Simulation summary

Calculations on BaPtN [P42/mmc] with hybrid DFT (HSE06) yield a calculated Eg^SOC of 0.00 eV.

With DFT (r2SCAN), we obtain for ZrTa3Ga2 [Fmm2] a calculated Eg^SOC of 0.00 eV.

Calculations on Ba2Ir3AgSn4 [P-4m2] with DFT (r2SCAN) yield a calculated Eg^SOC of 0.00 eV.

With r²SCAN+rVV10, we obtain for AgAuTe2S2 [P2/c] a calculated Eg^SOC of 0.00 eV.

Calculations on TaRhCu [Imm2] with DFT (r2SCAN) yield a calculated Eg^SOC of 0.00 eV.

With DFT (r2SCAN), we obtain for Nb12IrSn3 [Pmmm] a calculated Eg^SOC of 0.00 eV.

With hybrid DFT (HSE06), we obtain for TaAsTe [Immm] a calculated Eg^SOC of 0.00 eV.

With DFT (r2SCAN), we obtain for AuZr6N4 [Cmcm] a calculated Eg^SOC of 0.00 eV.

Calculations on K3Np3SnS8 [R-3m] with r²SCAN+rVV10 yield a calculated Eg^SOC of 0.00 eV.

Calculations on Tl2EuP2S7 [P-1] with r²SCAN+rVV10 yield a calculated Eg^SOC of 0.00 eV.

With DFT (r2SCAN), we obtain for Sr3Pd3Au [C2/m] a calculated Eg^SOC of 0.00 eV.

Calculations on LaRh2SnSb [P4/nmm] with DFT (r2SCAN) yield a calculated Eg^SOC of 0.00 eV.